We ran PBEsol + spin-orbit coupling on HfTa2C3 (space group Immm) and found that its a-axis resistivity at 300 K is 15 micro-ohm cm, its ρ_b(300 K) is 16 micro-ohm cm and its ρ (I ∥ c) at 300 K is 17 micro-ohm cm.

We ran r²SCAN + spin-orbit coupling on electron carriers in brookite (TiO2) and found that its Seebeck coefficient α for a doping density of 1e+18/cm³ at 600 K is -672 μV K⁻¹, its Seebeck coefficient α for a doping density of 1e+19/cm³ at 600 K is -474 μV K⁻¹, its Seebeck coefficient α for a doping density of 1e+20/cm³ at 600 K is -278 μV K⁻¹ and its Seebeck coefficient α for a doping density of 1e+21/cm³ at 600 K is -101 μV K⁻¹.

We ran r²SCAN+rVV10 on Ag2CdGeTe3Se (space group Cm) (at 300 K) and found that its median mean free path (MFP) of heat-conducting phonons is 7.8 nm, its κ-weighted median phonon speed is 1.4 km s⁻¹ and its thermal-conductivity-weighted median phonon lifetime is 5.9 ps.

When monoclinic Pb1 S4 Tl2 Zr1 (space group No. 15) is calculated with r²SCAN and r²SCAN+rVV10, the low-frequency dielectric constant is 34.9.

We ran r²SCAN+rVV10 on triclinic Ba2 S1 Se3 (space group No. 1) and found that its highest lattice vibrational frequency is 369 cm-1, its highest LO phonon frequency at Γ is 358 cm-1, its mean phonon frequency is 121 cm-1, its θ_D (from mean phonon frequency) is 233 K, its widest phononic band gap is 101 cm-1 and its zero-point energy correction is 22.6 meV/atom.

When tetragonal As2 Cu1 La2 Mn1 O2 (space group No. 115) (at 300 K) is calculated with r2SCAN (remark: metallic, and in good metals electrons carry most of the heat; the lattice part leaves out scattering by electrons, so may be too high), the intragrain lattice thermal conductivity along a for a grain size of 100 nm is 5.6 W/m-K, the lattice contribution to the thermal conductivity along b within one grain of size 100 nm is 5.6 W/m-K and the intragrain lattice thermal conductivity along c for a grain size of 100 nm is 1.3 W/m-K.

We ran HSE06 on rhombohedral Al2 Ga1 O6 V1 (space group No. 146) and found that its high-frequency dielectric constant is 3.77, its refractive index (RI) is 1.94, its birefringence is 0.046, its reflectivity below the band gap is 0.103 and its electronic polarizability α_e is 10.5 Å³ per formula unit.

We ran r²SCAN+U on Ba2TaWO6 (space group Fm-3m) and found that its per-axis rms displacement of Ba atoms from equilibrium at 0 K is 0.035 Å, its per-axis rms displacement of Ta atoms from equilibrium at 0 K is 0.025 Å, its per-axis rms displacement of W atoms from equilibrium at 0 K is 0.025 Å and its per-axis rms displacement of O atoms from equilibrium at 0 K is 0.057 Å.

We ran r²SCAN+rVV10 and r²SCAN on zinc-blende CdSe (space group No. 216) and found that its stiffness matrix element C11 is 64.7 GPa, its stiffness matrix element C12 is 49.0 GPa and its stiffness matrix element C44 is 21.6 GPa.

We ran r²SCAN+U on tetragonal Ba1 Fe5 O15 Sr4 (space group No. 123) and found that its rms displacement of Ba along c at 298 K is 0.066 Å, its Ba RMS displacement ⊥ c at 298 K is 0.063 Å, its rms displacement of Sr along c at 298 K is 0.075 Å, its Sr RMS displacement ⊥ c at 298 K is 0.077 Å, its rms displacement of Fe along c at 298 K is 0.057 Å and its Fe RMS displacement ⊥ c at 298 K is 0.057 Å.

We ran r2SCAN on Cs2TiF6 (space group P-3m1) and found that its per-axis rms displacement of Cs atoms from equilibrium at 298 K is 0.142 Å, its per-axis rms displacement of Ti atoms from equilibrium at 298 K is 0.119 Å and its per-axis rms displacement of F atoms from equilibrium at 298 K is 0.159 Å.

We ran r2SCAN on α-Rh2O3 and found that its per-axis rms displacement of Rh atoms from equilibrium at 0 K is 0.028 Å and its per-axis rms displacement of O atoms from equilibrium at 0 K is 0.048 Å.

We ran r2SCAN on orthorhombic Cu1 Ir2 La2 (space group No. 71) and found that its phonon energy at which the cumulative resistivity at 77 K reaches 50% of its total is 7.2 meV.

When orthorhombic CaH4C4O6 (space group No. 20) is calculated with HSE06, the high-frequency dielectric constant is 2.62, the refractive index (RI) is 1.62, the birefringence is 0.150, the reflectivity below the band gap is 0.056 and the electronic polarizability α_e is 11.4 Å³ per formula unit.

We ran HSE06 + spin-orbit coupling on electrons in RhSbS (space group P213) and found that its largest ratio of power factor to scattering time at 300 K is 19 ×10¹⁰ W/(m K² s), its largest ratio of power factor to scattering time at 600 K is 54 ×10¹⁰ W/(m K² s) and its largest ratio of power factor to scattering time at 900 K is 80 ×10¹⁰ W/(m K² s).

When electrons in BaSiTe3 (space group P-1) is calculated with r²SCAN + spin-orbit coupling (remark: The undoped crystal's own electrons and holes change the coefficient by 10 μV/K or more up to 10¹⁸ per cm³ at 900 K, and the second set's often at heavier doping and lower temperature too. Those values hang on the gap, and on giving electrons and holes the same relaxation time. r2SCAN usually makes a gap too narrow. HSE06 gives these bands a gap of 1.43 eV), the Seebeck coefficient α for a doping density of 1e+18/cm³ at 300 K is -593 μV K⁻¹, the Seebeck coefficient α for a doping density of 1e+19/cm³ at 300 K is -397 μV K⁻¹, the Seebeck coefficient α for a doping density of 1e+20/cm³ at 300 K is -215 μV K⁻¹ and the Seebeck coefficient α for a doping density of 1e+21/cm³ at 300 K is -55 μV K⁻¹.